Calculated properties

According to rev-vdW-DF2//r2SCAN+rVV10, the removal of one surface atom as Ir(g) on O-adsorbed Ir(100) (θ = 0.9 O/nm², initially adsorbate-free surface) (surface unit cell of 1.18 nm²) (remark: not checked against measurements; an upper bound) has a removal energy (at the easiest site found, with any ligands taken from the surface) of 8.79 eV.
At the rev-vdW-DF2 level, HCl adsorbed on Si-terminated Mo3Si(110) precovered with 8.9 Cl per nm² (1.35 nm² cell) (remark: this method missed its lab check on clean surfaces) shows an adsorption energy (negative if bound) of -0.20 eV and a change in adsorption energy from the clean surface (positive if weaker) of 0.09 eV.
At the r2SCAN ΔSCF on r2SCAN+rVV10 geometries level, an F atom (in C2F2; bonded to C; F-C 1.34 Å) of reacted hexafluorobutadiene (split into C2F3 (on N and Si), C2F2 (on N and Si) and F (on Si)) on clean β-Si3N4(0001) surface (0.67 nm⁻² coverage) (remark: not checked against measurements; the surface is metastable, as it has a lower form; other products may be lower) shows a core-level F 1s binding-energy shift (relative to F bonded to C in gaseous C4F6, F-C 1.31 Å) of -2.36 eV, an initial-state part of the F 1s shift (relative to F bonded to C in gaseous C4F6, F-C 1.31 Å) of -0.81 eV and a final-state (screening) part of the F 1s shift (relative to F bonded to C in gaseous C4F6, F-C 1.31 Å) of -1.55 eV.
According to r2SCAN ΔSCF, a Ga atom (neighbours O at 1.85, 1.85, 1.87 and 1.88 Å; nearest metal Ga at 2.85 Å; 2.23 Å from the defect) at an O vacancy (charge +2; the missing O was bonded to 3 Ga; nearest metals Ga at 2.2 Å, Ga at 2.5 Å, Ga at 2.5 Å, Ga at 3.0 Å and Ga at 3.6 Å) in Ga2O3 with an amorphous structure (remark: not checked against measurements; a learned potential made the glass; without the cell's charged background, about 0.2 eV higher per unit of positive charge) has a core-level Ga 2p binding-energy shift (relative to its element's mean in the defect-free film) of 0.66 eV.
According to harmonic transition-state theory on optB88-vdW//rev-vdW-DF2, the reaction H2* + Cl* → HCl* + H* on Al/Cu-terminated θ-CuAl2(101) (remark: the same calculation in rev-vdW-DF2 missed its lab check on barriers) has a log10 of the forward rate constant in s⁻¹ (200 °C, per site at unit coverages) of -3.7, a log10 of the forward rate constant in s⁻¹ (300 °C, per site at unit coverages) of -1.4, a log10 of the forward rate constant in s⁻¹ (400 °C, per site at unit coverages) of 0.2 and a log10 of the backward rate constant in s⁻¹ (300 °C, per site at unit coverages) of 10.7.
According to PBEsol on HSE06 geometries, a F–C defect pair (F_O–C_O) in bixbyite indium(III) oxide [Ia-3] (charge 0, spin 1/2, about C1 symmetry, nucleus: F with 2 In at 2.16 to 2.19 Å, part of the defect, 3.0 Å from the atom with the most spin) (remark: this charge is never the stable one; in a test radical the isotropic part was over 25% off the all-electron value) has an isotropic ¹⁹F hyperfine coupling a of -2.19 MHz and an axial ¹⁹F hyperfine coupling b (A∥ = a + 2b) of 10.1 MHz.
According to HSE06 ΔSCF on r2SCAN+rVV10 geometries, a C atom (in C5H2F5O2; bonded to O and 2 C, and to N of the surface) of reacted hexafluoroacetylacetone (enol) (split into C5H2F5O2 (on Al and N) and F (on Al)) on clean AlN(10-10) (1.08 nm⁻² coverage) (remark: not checked against measurements; other products may be lower) has a core-level C 1s binding-energy shift (relative to C bonded to O and 2 C in gaseous Hhfac, 1.31, 1.36 and 1.52 Å from its heavy neighbours) of -1.36 eV.
At the r2SCAN meta-GGA level, monoclinic β-Ga2O3 (C2/m) with 1.67% of the Ga atoms replaced by Ce (6.3×10²⁰ cm⁻³) (neutral dopant in a periodic supercell, site coordinated by 6 O, undoped r2SCAN lattice parameters, without SOC) (remark: not checked against measurements; dopant states pin the Fermi level, so the carrier count is an estimate) shows a Fermi level above the conduction band edge of 0.393 eV.